Simulation summary

Task: estimate the LAK on r2SCAN geometries result for a Zn atom (with a share of the trapped electrons; neighbours O at 1.95 and 2.04 Å; H at 1.68 Å; nearest metal In at 2.57 Å; 1.68 Å from the defect) at an O vacancy holding one H (charge -1; as H on metal; the missing O was bonded to 2 In and 2 Zn; nearest metals Zn at 1.7 Å, Zn at 1.9 Å, In at 2.4 Å, Zn at 2.5 Å and Ga at 3.2 Å) in amorphous mixed oxide of indium, gallium and zinc in the atomic proportions 3:1:1 (remark: such values missed their lab check; a learned potential made the glass; it may ionize in a larger cell; metals trap two of the electrons, and in HSE06 such forms are almost never as stable as charge +1; includes a lasting rearrangement of the glass).
Answer: ⁶⁷Zn NQCC (C_Q) -14.4 MHz and η_Q 0.35

Q: What does LAK on r2SCAN geometries give for a Zn atom (bonded to 4 O; 3.85 Å from the defect) at an O vacancy with one H 3.0 Å away (charge -1; as H on metal; the missing O was bonded to 2 Ga and 2 Zn; the metals nearest to the vacant site are Ga at 1.1 Å, Ga at 1.7 Å, Zn at 2.5 Å, Ga at 3.2 Å and Zn at 3.4 Å) in Ga-Zn-O in the amorphous phase (Ga:Zn at. ratio 2:1) (remark: such values missed their lab check; a learned potential made the glass; metals trap two of the electrons; includes a lasting rearrangement of the glass)?
A: The ⁶⁷Zn NQCC (C_Q) is 38.3 MHz.

Task: estimate the r²SCAN result for a Zn atom (bonded to 4 O; 2.44 Å from the defect) at an O vacancy holding two H (charge 0; as two H on metals; the missing O was bonded to 4 Zn; nearest metals Zn at 1.9 Å, Zn at 1.9 Å, Zn at 2.3 Å, Zn at 2.4 Å and Zn at 3.1 Å) in In-Zn-O in the amorphous phase (In:Zn at. ratio 1:5) (remark: such values missed their lab check; a learned potential made the glass).
Answer: ⁶⁷Zn NQCC (C_Q) 26.6 MHz and η_Q 0.70

Q: What does HSE06 on r2SCAN geometries give for a Zn atom (bonded to 5 O; 3.90 Å from the defect) at an O vacancy with one H 3.6 Å away (charge -1; as H on metal; the missing O was bonded to 1 Ga and 3 Zn; the metals nearest to the vacant site are Zn at 1.2 Å, Ga at 1.6 Å, Zn at 2.4 Å, Ga at 3.0 Å and Ga at 3.5 Å) in amorphous mixed oxide of indium, gallium and zinc in the atomic proportions 1:3:2 (remark: such values missed their lab check; a learned potential made the glass; metals trap two of the electrons, and in HSE06 such forms are almost never as stable as charge +1)?
A: The ⁶⁷Zn NQCC (C_Q) is 28.3 MHz.

Task: estimate the LAK on r2SCAN geometries result for a Zn atom (bonded to 3 O; to 4 O without the defect; 2.48 Å from the defect) at an O vacancy (charge 0; the missing O was bonded to 1 In and 3 Zn; nearest metals In at 1.7 Å, Zn at 1.8 Å, Zn at 2.1 Å, Zn at 2.5 Å and In at 3.3 Å) in amorphous In-Zn oxide (In:Zn = 1:3) (remark: such values missed their lab check; a learned potential made the glass; it may ionize in a larger cell).
Answer: ⁶⁷Zn NQCC (C_Q) 55.2 MHz

Task: estimate the LAK on r2SCAN geometries result for a Zn atom (bonded to 4 O; 3.91 Å from the defect) at interstitial H (charge -1; as H on metal; nearest metals Ga at 1.6 Å, Ga at 2.4 Å, Zn at 3.0 Å, Zn at 3.2 Å and Zn at 3.3 Å) in Ga-Zn-O in the amorphous phase (Ga:Zn at. ratio 1:2) (remark: such values missed their lab check; a learned potential made the glass; usually not the lowest form at this charge; includes a lasting rearrangement of the glass).
Answer: ⁶⁷Zn NQCC (C_Q) 20.1 MHz

Q: What does r²SCAN give for a Zn atom (bonded to 5 O; to 4 O without the defect; 2.48 Å from the defect) at interstitial H (charge -1; as a hydroxyl; nearest metals Zn at 2.3 Å, Zn at 2.4 Å, Zn at 2.5 Å, Ga at 2.5 Å and Zn at 2.7 Å) in Ga-Zn-O in the amorphous phase (Ga:Zn at. ratio 1:5) (remark: such values missed their lab check; a learned potential made the glass; metals trap two of the electrons, and in HSE06 such forms are almost never as stable as charge +1; includes a lasting rearrangement of the glass)?
A: The ⁶⁷Zn NQCC (C_Q) is 14.7 MHz and the η_Q is 0.45.

Task: estimate the HSE06 on r2SCAN geometries result for a Zn atom (bonded to 4 O; 2.75 Å from the defect) at interstitial H (charge -1; as a hydroxyl; nearest metals In at 2.5 Å, Zn at 2.7 Å, Zn at 2.7 Å, In at 3.6 Å and Ga at 3.6 Å) in InGaZnO4 (amorphous, low density, 4.75 g/cm³) (remark: such values missed their lab check; a learned potential made the glass; metals trap two of the electrons, and in HSE06 such forms are almost never as stable as charge +1).
Answer: ⁶⁷Zn NQCC (C_Q) 35.7 MHz

Task: estimate the HSE06 on r2SCAN geometries result for a Zn atom (bonded to 4 O at 1.93 to 2.05 Å) in amorphous In-Ga-Zn oxide (In:Ga:Zn = 1:1:4) (defect-free, quenched sample 5) (remark: such values missed their lab check; a learned potential made the glass).
Answer: ⁶⁷Zn NQCC (C_Q) 25.9 MHz

Q: What does LAK on r2SCAN geometries give for a Zn atom (bonded to 4 O; to 5 O without the defect; 2.42 Å from the defect) at an O vacancy (charge 0; the missing O was bonded to 3 In and 2 Zn; nearest metals Zn at 1.6 Å, In at 1.9 Å, In at 2.4 Å, Zn at 2.4 Å and In at 2.7 Å) in In-Zn-O in the amorphous phase (In:Zn at. ratio 1:2) (remark: such values missed their lab check; a learned potential made the glass; includes a lasting rearrangement of the glass)?
A: The ⁶⁷Zn NQCC (C_Q) is 18.1 MHz.

Task: estimate the HSE06 on r2SCAN geometries result for a Zn atom (bonded to 4 O at 1.96 to 2.08 Å) in amorphous In-Ga-Zn oxide (In:Ga:Zn = 2:3:1) (defect-free, quenched sample 6) (remark: such values missed their lab check; a learned potential made the glass).
Answer: ⁶⁷Zn NQCC (C_Q) -19.7 MHz

Q: What does r²SCAN give for a Zn atom (bonded to 4 O at 1.93 to 2.00 Å) in amorphous Ga-Zn oxide (Ga:Zn = 1:1) (defect-free, quenched sample 8) (remark: such values missed their lab check; a learned potential made the glass)?
A: The ⁶⁷Zn NQCC (C_Q) is 16.7 MHz and the η_Q is 0.81.